DFT results

With transition-state theory on ωB97M-V//r2SCAN+rVV10, we obtain for the reaction Hf(NMe2)4 → HfC8H24N4(H)* (in which the surface's O-H bond parts, with what it took from the surface in brackets; Hf(NMe2)4 = tetrakis(dimethylamido)hafnium) at a full inhibitor layer of butyl(dimethylamino)dimethylsilane (bound by SiMe2(nBu)(NMe2) + H* → SiC6H15* + C2H7N; 2.5 per nm²) on amorphous HfO2 surface with an OH density of 6.7 nm⁻² (1.19 nm² cell, gas at 10 Pa) (remark: not checked against measurements; one patch of a glass that a learned potential made; with estimated vibrations) a Arrhenius activation energy of the reaction from the adsorbed state (250 °C) of 1.34 eV, a log10 of the rate constant of the reaction from the adsorbed state in s⁻¹ (250 °C) of -3.0 and a log10 of the forward rate per site in s⁻¹, ignoring the reverse reaction (250 °C) of -10.9. Calculations on the reaction [C4H9O3P]H* + Ru(EtCp)2 → [C4H9O3P]Ru(EtCp)* + EtCpH (Ru(EtCp)2 = bis(ethylcyclopentadienyl)ruthenium) at a full inhibitor layer of butylphosphonic acid (bound by BuPO3H2 → PC4H10O3* + H*; 2.8 per nm²) on (0001) surface of wurtzite CoO bearing 5.7 bridging OH groups per square nanometre, representing cobalt native oxide (1.40 nm² cell, gas at 10 Pa) with transition-state theory on r2SCAN+rVV10 (remark: not checked against measurements; an unconfirmed saddle; with estimated vibrations) yield a Arrhenius activation energy of the reaction from the adsorbed state (250 °C) of 2.01 eV, a log10 of the prefactor of the reaction from the adsorbed state in s⁻¹ (250 °C) of 13.3, a log10 of the rate constant of the reaction from the adsorbed state in s⁻¹ (250 °C) of -6.0, a log10 of the reverse rate constant in s⁻¹ (250 °C) of 6.0 and a log10 of the forward rate per site in s⁻¹, ignoring the reverse reaction (250 °C) of -11.7. Calculations on the reaction Mo(MeCp)(CO)2(NO) → Mo(MeCp)(CO)(NO)* + CO (Mo(MeCp)(CO)2(NO) = dicarbonyl(methylcyclopentadienyl)(nitrosyl)molybdenum) at a full inhibitor layer of (dimethylamino)trimethylsilane (bound by SiMe3(NMe2) + H* → SiC3H9* + C2H7N; 2.8 per nm²) on amorphous SiO2 surface with an OH density of 4.1 nm⁻² (1.45 nm² cell, gas at 10 Pa) with transition-state theory on rev-vdW-DF2//r2SCAN+rVV10 (remark: not checked against measurements; one patch of a glass that a learned potential made; the slab has a lower form; with estimated vibrations) yield a Arrhenius activation energy of the reaction from the adsorbed state (250 °C) of 2.62 eV, a log10 of the rate constant of the reaction from the adsorbed state in s⁻¹ (250 °C) of -13.3, a log10 of the reverse rate constant in s⁻¹ (250 °C) of 8.7 and a log10 of the reaction probability per collision (250 °C) of -27.4. With transition-state theory on rev-vdW-DF2//r2SCAN+rVV10, we obtain for the reaction [C4H9S]* + Ru(tmm)(CO)3 → [C4H9S]Ru(tmm)(CO)2* + CO (Ru(tmm)(CO)3 = tricarbonyl(trimethylenemethane)ruthenium) at a full inhibitor layer of butanethiol (bound by BuSH + NH2* → C4H9S* + NH3; 3.4 per nm²) on Si(100)-(2×1), with one NH2 and one H on each dimer, and every NH2 on the same side of the row (1.18 nm² cell, gas at 10 Pa) (remark: not checked against measurements; a spectator ligand has slipped on or left its metal; an unconfirmed saddle; with estimated vibrations) a Arrhenius activation energy of the reaction from the adsorbed state (250 °C) of 2.12 eV, a log10 of the rate constant of the reaction from the adsorbed state in s⁻¹ (250 °C) of -6.7, a log10 of the reverse rate constant in s⁻¹ (250 °C) of 4.0 and a log10 of the reaction probability per collision (250 °C) of -21.5.